Calculated properties

zinc-blende gallium arsenide (space group F-43m)
functional: PET-MAD, harmonic, on a structure that the potential relaxed and DFT didn't
transverse optical phonon frequency at the Γ point: 259 1/cm
measured: zone-centre TO phonon 268.5 cm⁻¹ (zincblende)

zinc-blende indium arsenide
functional: rVV10
transverse optical phonon frequency at the Γ point: 198 1/cm
measured: zone-centre TO phonon 27.1 meV (300 K)